DFT results

Formula  Symmetry  System  Theory  Computed band gap [eV]
Ge1 O4 Ti1  P2₁2₁2  fixed SnGeO₄ cell  DD-RSH-CAM  4.53
Nb1 Re1 S1 Se3  P3m1  -  r2SCAN+rVV10  0.00